Simulation summary

Oxygen replacing carbon ($\mathrm{O_{C}}$) in tantalum tungsten carbide TaWC [P3m1] (1 in 9) was studied in DFT (PBEsol), where its density of states within about 0.4 eV of the Fermi level equals 0.393 states/eV per atom.
Within DFT (PBE), a neutral missing tin atom ($\mathrm{v_{Sn}}$) in intermetallic PdInSn [P3m1] (27-atom cell, from the pure elements) is found to have a defect formation energy of 0.4 eV.